ReZrNaH6 (F-43m) by PBEsol's bands and phonons, by Fröhlich's formula => Fröhlich parameter max(α_e, α_h) 1.9
hexagonal MoTe2 by vdW-DF3-opt2 => net spin moment 0.00 μB per atom
Li3As (P6_3/mmc) by r2SCAN => average electron effective mass 0.31 m0
Li2Te (F-43m) by HSE06 => computed min. direct gap 4.00 eV, ρ 3.77 g/cm^3, ΔE vs. competing phases 150 meV per atom [experiment: Li2Te (fluorite, Fm-3m): density 3.39 g/cm³ (X-ray)]